DFT results

HSEsol predicts that the TlSbO₄(010) surface [Cmmm, No. 65] (10.8 Å thick layer) has an ionization energy of 8.4 eV.
HSE12 gives the Al₅NP₃As(010) surface [Imm2, No. 44] (3.8 Å thick layer) an ionization energy of 6.1 eV.
LDA predicts that the Ag₂SnTe₃(110) surface [Cmc2₁, No. 36] (13.5 Å thick layer) has an ionization energy of 5.1 eV.
r2SCAN gives the YAgSe₂(112̄0) surface [P3̄m1, No. 164] (4.0 Å thick layer) an ionization energy of 5.6 eV.
HSE06 gives a sheet of In2ZrI6 [R-3] (2 layers) (remark: doubtful: the run may have ended in a false, metastable or unconverged electronic or spin state) an ionization energy of 5.9 eV.
HSE12s predicts that the L-Mg₂NF(001) surface (7.5 Å thick layer) has an ionization energy of 4.6 eV.
HSE06 gives the GaAl₄PSb₄(100) surface [Imm2, No. 44] (8.5 Å thick layer) an ionization energy of 5.4 eV.
MS-PBEl predicts that the RbNa₂SbO₄(100) surface [I4̄2m, No. 121] (8.9 Å thick layer) has an ionization energy of 6.1 eV.